Crystal	Symmetry	System	Theory	out-of-plane strain ε⊥ for the (0001) orientation [%]
hexagonal Mo₂P₃	P6̄m2	biaxially strained by +2.25% in the (0001) plane	r²SCAN	-1.200
rhombohedral ordered Ga₀.₅Al₁.₅PBi	R3m	biaxially strained by +1.5% in the (0001) plane	r²SCAN	-0.695
Cd2Zn2S3Te	R3m	-3% biaxial strain in the (0001) plane	r²SCAN	2.118
rhombohedral SrThBr₆	R3̄	biaxially strained by +2% in the (0001) plane	r²SCAN	-1.622
Hf2PbC	P63/mmc	-1.5% biaxial strain in the (0001) plane	r²SCAN	1.041
hexagonal Li₁₀N₃Br	P6̄m2	biaxially strained by +1% in the (0001) plane	HSE06	-0.118
Tl2Ga2Se3Te	R3m	+0.8% biaxial strain in the (0001) plane	r2SCAN+D3(BJ)	-0.614
rhombohedral MgAgCl₃	R3̄	biaxially strained by +1.5% in the (0001) plane	r²SCAN	-1.899
Al5AsSb4	R3m	-2.4% biaxial strain in the (0001) plane	r²SCAN	1.271
trigonal Mg₅ZnS₂Te₄	P3m1	biaxially strained by +1.2% in the (0001) plane	HSE06	-0.832
Li2AgBiBr6	R3	+1% biaxial strain in the (0001) plane	r²SCAN	-0.931
kotulskite (palladium monotelluride)	P6₃/mmc	biaxially strained by +0.5% in the (0001) plane	r²SCAN	-0.515
β-disodium disulfide	P6₃/mmc	biaxially strained by +3% in the (0001) plane	PBEsol	-1.306
rhombohedral ordered Mg₀.₂Hg₀.₈S₀.₈Se₀.₂	R3m	biaxially strained by +0.8% in the (0001) plane	r²SCAN	-0.753
rhombohedral ordered Sc₀.₂₅In₀.₅Al₀.₂₅N	R3m	biaxially strained by +2% in the (0001) plane	PBEsol	-0.960
CeCuGe	P63/mmc	-1.6% biaxial strain in the (0001) plane	PBEsol	2.580
rhombohedral ordered Ge₀.₆Si₀.₄	R3̄m	biaxially strained by +4.5% in the (0001) plane	r²SCAN	-1.432
hexagonal AlB₂N₃	P6₃mc	biaxially strained by -1% in the (0001) plane	r²SCAN	0.232
trigonal Ba₃SrNb₂O₉	P3̄m1	biaxially strained by -1.2% in the (0001) plane	r²SCAN	1.485
trigonal ordered PtS₀.₆SeTe₀.₄	P3m1	biaxially strained by -3% in the (0001) plane	r2SCAN+D3(BJ)	6.291
trigonal ordered In₀.₅Ga₀.₅S₀.₂₅Te₀.₇₅	P3m1	biaxially strained by -1.5% in the (0001) plane	r2SCAN+D3(BJ)	0.910
SnPbGe2Te6	P312	-0.5% biaxial strain in the (0001) plane	r2SCAN+rVV10	0.179
hexagonal Ta₄Nb₃	P6/mmm	biaxially strained by -1.2% in the (0001) plane	r²SCAN	1.036
rhombohedral ordered In₀.₂₅Ga₀.₇₅P₀.₇₅Sb₀.₂₅	R3m	biaxially strained by +1% in the (0001) plane	r²SCAN	-0.446